Computed values

When the recoil ejection of WH from the surface of initially clean W(110) with 10.6 H atoms added per nm² (outward-normal kick to the whole WH group incl. shared ligands, 10 W-W, 2 W-H and 2 H-W bonds to the surface, W 1.06 Å below the highest atom, 0.85 nm² cell, 0 K) is calculated with r2SCAN molecular dynamics (remark: not checked against measurements), the estimated final outward KE of ejected W following a recoil of 11.46 eV is 0.36 eV and the estimated final outward KE of ejected W following a recoil of 15.25 eV is 4.28 eV.